Computed values

Compound & System & Method & Remark & Energy of mixing from Ga2TeSe and Ga2TeS as such sheets [meV/atom] \\
\hline
Ga6Te3Se2S & sheet & DFT (r2SCAN) & doubtful: it includes the strain energy of another functional's geometry & -1.800 \\
Ga6Te3SeS2 & isolated sheet & PET-OMat-S (machine-learned potential) & doubtful: the cell and its end members may not have kept one structure & -1.294 \\